First-principles data

| crystal | symmetry | functional | volume [A^3/atom] |
|---|---|---|---|
| zirconium diselenide | C2/m, No. 12 | GFN1-xTB (tight binding) | 25.0 |
| Li5NBr2 | Immm, No. 71 | B1WC | 16.8 |